First-principles data

Compound & Case & Method & Remark & Rise in G at 25 °C evaluated between the same two points as the ωB97M-V barrier [kJ/mol] \\
\hline
Si–N bond cleavage by aqueous NH$_2$O⁻ in the silicon nitride cluster model Si(OH)$_3$-NHSiH$_3$ & extra explicit waters: 3, etchant: 1 M, mechanism: associative & B3LYP-D4/C-PCM & this method missed its lab check; ωB97M-V's Si-N barriers are far below those from measured etch rates & 75.8 \\
Si(OSiH$_3$)$_3$-GeH$_3$ + OH⁻(aq) (Si–Ge cleavage, cluster model of SiGe under native oxide) & extra explicit waters: 3, etchant: 1 M, mechanism: associative & B3LYP-D4/C-PCM & this method missed its lab check; ωB97M-V's barriers for Ge and SiGe are far above those from measured etch rates & 58.7 \\
the aqueous cleavage of the Si-Si bond of Si(SiH3)(OH)2-SiH3 (a cluster model of silicon) by HO2⁻ (keeping its O-O bond) & 3 further explicit waters, etchant at 1 mol/L, associative path & B3LYP-D4/C-PCM & this method missed its lab check & 41.3 \\
splitting of the Ge-Ge bond by aqueous F⁻ in the GeH(GeH$_3$)(OH)-GeH$_3$ cluster representing germanium & adduct-free direct pathway, 1 M etchant, 3 added explicit waters & B3LYP-D4/C-PCM & this method missed its lab check; ωB97M-V's barriers for Ge and SiGe are far above those from measured etch rates & 129.9 \\
cleavage of the Si–O bond of Si(OH)$_3$-OH by HF in the presence of H$_3$O⁺ in water & 1 M pre-complexed etchant, +3 explicit H2O, associative route & B3LYP-D4/C-PCM & this method missed its lab check & 63.3 \\
reaction in which peracetic acid oxidizes the Si–Sn bond of the SiGeSn model cluster SiF$_3$–SnH$_3$ in water & stepwise oxidation mechanism, 3 additional explicit waters, etchant concentration 1 mol/L & B3LYP-D4/C-PCM & this method missed its lab check & 24.0 \\
Si–O bond scission in Si(OSiH$_3$)$_2$F-OSiH$_3$, a molecular model of SiO$_2$, via acidic hydrolysis with H$_3$O⁺ in water & extra explicit waters: 3, etchant: 1 M, mechanism: associative & B3LYP-D4/C-PCM & this method missed its lab check; probably too high, as the hydronium must stay beside the bond & 112.6 \\
wet-etch step in which aqueous HF cleaves the Si-Si bond of the SiH$_2$(OH)-Si(GeH$_3$)$_3$ cluster representing SiGe & extra explicit waters: 3, etchant: 1 M, mechanism: associative & B3LYP-D4/C-PCM & this method missed its lab check & 85.4 \\
cleavage of the Si-N bond in SiH$_2$(NH$_2$)-NHSiH$_3$ (a model cluster for hydrogen-rich silicon nitride or polysilazane) by aqueous H$_3$PO$_4$ & extra explicit waters: 3, etchant: 1 M, mechanism: associative & B3LYP-D4/C-PCM & this method missed its lab check; probably overstates the barrier, as another protonated group would leave first; ωB97M-V's Si-N barriers are far below those from measured etch rates & 24.3 \\
HF-aided reaction of Si(NHSiH$_3$)$_3$-NH$_2$ (SiN cluster model) with liquid water to break the Si-N bond & extra explicit waters: 3, etchant: 1 M, mechanism: associative & B3LYP-D4/C-PCM & this method missed its lab check; ωB97M-V's Si-N barriers are far below those from measured etch rates & 63.6 \\
the aqueous cleavage of the Si-N bond of Si(NH2)F2-N(SiH3)2 (a cluster model of silicon nitride) by water (helped by H3PO4) & 3 further explicit waters, etchant at 1 mol/L, associative path & B3LYP-D4/C-PCM & this method missed its lab check; probably overstates the barrier, as another protonated group would leave first; ωB97M-V's Si-N barriers are far below those from measured etch rates & 50.5 \\
Si–O bond cleavage in Si(OH)$_2$F-OSiH$_3$ (a cluster model of SiO$_2$) by H$_3$PO$_4$ together with H$_3$O⁺ in aqueous solution & 1 M pre-complexed etchant, +3 explicit H2O, associative route & B3LYP-D4/C-PCM & this method missed its lab check & 54.6 \\
SiON wet-etch step in which HF$_2$⁻ cleaves the Si-O bond of the model cluster Si(NH$_2$)$_2$(OH)-OSiH$_3$ in water & extra explicit waters: 3, etchant: 1 M, mechanism: associative & B3LYP-D4/C-PCM & this method missed its lab check; probably overstates the barrier, as another protonated group would leave first & 66.0 \\
Si–Si scission by HF$_2$⁻(aq) at Si(OH)-Si in a Si(111) cluster model (corner site, H-terminated Si10 cage) & extra explicit waters: 3, etchant: 1 M, mechanism: associative & B3LYP-D4/C-PCM & this method missed its lab check & 84.9 \\
aqueous cleavage of the Si-O bond of Si(SiH3)3-OH (a cluster model of silicon) by HF with H3O⁺ & direct reaction with 1 M pre-associated etchant without forming an adduct, 3 extra explicit solvent waters & B3LYP-D4/C-PCM & this method missed its lab check & 55.8 \\
Si–O bond cleavage by aqueous H$_2$F$_3$⁻ in the low-k organosilicate cluster model Si(CH$_3$)(OH)$_2$-OSiH$_3$ & extra explicit waters: 3, etchant: 1 M, mechanism: associative & B3LYP-D4/C-PCM & this method missed its lab check & 63.6 \\